First-principles data

Q: What does r²SCAN give for Eu2Rh5B4 in Fmmm?
A: The electrons per atom (filled shells, Eu 5d) is 1.6, the band centre from the Fermi level (filled shells, Eu 5d) is -3.38 eV, the electrons per atom (filled shells, Eu 4f) is 6.7, the band centre from the Fermi level (filled shells, Eu 4f) is -0.38 eV, the electrons per atom (filled shells, Rh 4d) is 8.1 and the band centre from the Fermi level (filled shells, Rh 4d) is -3.28 eV.

Task: estimate the r²SCAN result for Hf$_5$AuSb$_3$ in P6$_3$/mcm, No. 193.
Answer: formation energy -0.59 eV/atom

Task: estimate the r²SCAN result for HoPd2Sn in Fm-3m.
Answer: colour CIELAB (L*) 78, colour CIELAB (a*) -7, colour CIELAB (b*) 29 and colour CIELAB (C*) 30

Task: estimate the r²SCAN result for ScVIr2Sb2 in Pmn21.
Answer: gap slope with pressure -1.2 meV/GPa, theoretical gap slope with log volume 0.19 eV, theoretical least direct gap slope with log volume 0.04 eV and hydrostatic bulk modulus 157 GPa